Calculated properties

Ga$_{7}$NP$_{2}$As$_{4}$ (P1, triclinic), Sn dopant on an As site (site 4 of 4), 1 in every 8 substituted; r2SCAN+D3(BJ) (remark: doubtful: the cells may differ in a second way, such as a distortion that only some of them made, so their differences needn't come from the stated change); calculated widest gap near the Fermi level 0.328 eV
Pt$_{12}$WMg$_{3}$ (P4/mmm, tetragonal), Ca dopant on a Mg site (site 1 of 2), 1 in every 6 substituted; WC; density of states within about 0.4 eV of the Fermi level 0.685 states/eV per atom
InCu3O2 (Ibam); SevenNet-l3i5 (machine-learned potential) (remark: doubtful: it relaxed to a cell whose proportions differ from the given one's by over 8%); bulk modulus 75 GPa
AgAl (P4/nmm); r2SCAN meta-GGA; density of states within about 0.2 eV of the Fermi level 0.337 states/eV per atom